At the r2SCAN+SOC level, Zr2Hf3N5 (R-3m, no. 166) shows a density of states within about 0.4 eV of the Fermi energy of 0.303 states/eV per atom.

According to TPSS, a sheet of SnPtSe4 has an ionisation energy of 5.51 eV.

According to HSE06@PBE, Ge2SiP3 (Cm) has a theoretical direct band gap of 0.847 eV.

At the DFT-PBEsol level, Li8Se3S (Pm-3m, no. 221) shows a longitudinal sound velocity vl (polycrystalline) of 5.296 km s⁻¹, a vt (polycrystal) of 3.267 km s⁻¹ and a Debye temperature from elastic constants of 418.2 K.

At the vdW-DF-C09 level, a neutral C vacancy (next to 4 W) in WSiC2 (P3m1) (32-atom cell, from the pure elements) (remark: doubtful: it includes the strain energy of another functional's geometry) shows a formation energy of -0.01 eV.

According to DFT-PBEsol, Cs4Li2InGaCl12 (I4/mmm) has a cell volume per atom of 27.0 Å³/atom.

According to PBE+D3(BJ), VS2 (P-3m1) has a density of states within about 0.2 eV of the Fermi energy of 0.696 states/eV per atom and a Fermi velocity averaged over the Fermi surface of 3.363 10⁵ m/s.

At the SevenNet-0 (machine-learned potential) level, Al3P2As (Imm2, no. 44) shows an incompressibility of 85 GPa.